1. clean Al(111) surface after addition of 4.8 Br/nm², recoil ejection of Br from the surface, PKA: outermost Br with 1 Br–Al bond to the surface, direction: outward normal, cell: 0.83 nm², temperature: 0 K: r2SCAN molecular dynamics (remark: not checked against measurements) outward kinetic energy left to the Br3Al once it has escaped (estimated after a recoil of 3.912 eV) 0.17 eV, outward kinetic energy left to the Br2Al once it has escaped (estimated after a recoil of 4.039 eV) 0.18 eV, outward kinetic energy left to the Br2Al once it has escaped (estimated after a recoil of 4.305 eV) 0.39 eV, outward kinetic energy left to the Br2Al once it has escaped (estimated after a recoil of 4.892 eV) 0.90 eV, outward kinetic energy left to the Br2Al once it has escaped (estimated after a recoil of 5.907 eV) 1.37 eV
2. a shorted capacitor of wurtzite Al0.67Sc0.33N (0001) between Pt(111) electrodes, 8 cation planes thick, ordered alloy with zigzag chains of the rarer cation, fcc Pt strained to fit the film, abrupt single-domain model, polarized from bottom to top, with one added N atom in the layer of cation plane 7 from the bottom, one per 55 Å², neutral cell, planes counted from the interface that the polarization points away from: r2SCAN+rVV10 (remark: not checked against measurements) density of states at the Fermi level in cation plane 7 0.048 per eV per cation, density of states at the Fermi level in cation plane 8 0.042 per eV per cation
3. ZrB₂ in P6/mmm, substitutional Ge on the Zr site: optB86b-vdW on r2SCAN geometries (remark: not checked against measurements; may not be converged with the cell's size) solution energy (against bulk Ge and bulk Zr) 6.12 eV
4. Si–Si bond cleavage in the silicon cluster model SiH₃-SiH₃ by HF in water, 6 additional explicit water molecules, 1 M etchant, associative mechanism: PBE0-D3(BJ)/SMD//B3LYP-D4 (remark: this method missed its lab check) Gibbs energy of the reactant complex relative to the separated reactants (25 °C) 29.6 kJ/mol, Gibbs energy of the first transition state relative to the separated reactants (Si-F forms, 25 °C) 81.8 kJ/mol, Gibbs energy of the intermediate relative to the separated reactants (adduct, 25 °C) 69.1 kJ/mol, Gibbs energy of the second transition state relative to the separated reactants (Si-Si breaks and 2 H transfers, 25 °C) 102.7 kJ/mol, Gibbs energy of the product complex relative to the separated reactants (25 °C) -30.8 kJ/mol
5. Mo in Im-3m, Ru-S pair (Ru on Mo's site and S on Mo's site), 108-site supercell: PBEsol on rescaled r2SCAN geometries (remark: the same calculation in r2SCAN missed its lab check on indium's pairs in Cu and Ag) binding energy (of the most stable configuration found, positive if they attract) 0.338 eV
6. the reaction Ni(iPr-dad)2(g) + Al(CH3)3(g) + 3/2 H2(g) → NiAl(s) + 2 iPr-dad(g) + 3 CH4(g), iPr-dad: 1,4-diisopropyl-1,4-diazabutadiene: ωB97M-V with measured sublimation enthalpies and rev-vdW-DF2's formation energy of the solid (remark: this method missed its lab check) reaction enthalpy at 298 K -2.83 eV
7. clean (111) surface of copper, O atom (bonded to C and Ti; one of 2 alike) of intact adsorbed Ti(OMe)4, surface coverage 1.14 nm⁻²: RPBE ΔSCF on r2SCAN+rVV10 geometries (remark: its lab check passed, but had no case like this; the hole is probably overscreened in this small cell; a charge-transfer final state, so the main line may lie higher) core-level O 1s binding energy (from the Fermi level, calibrated to one measured line) 531.66 eV
8. F-43m InSb containing 9.0×10²⁰ cm⁻³ of Te_Sb defects (6.25% of Sb sites), without spin-orbit coupling, r2SCAN+rVV10 cell size and shape kept as before doping, periodically spaced neutral dopants: LAK on r2SCAN geometries (remark: not checked against measurements) band velocity relative to the undoped band's (corrected for the array's band folding, at the Fermi surface) 0.98, spectral weight kept by the unfolded band (at the Fermi surface) 95 %, share of the band on Te (at the Fermi surface) 4.2 %, share of the band on the replaced atom before doping (at the Fermi surface) 3.1 %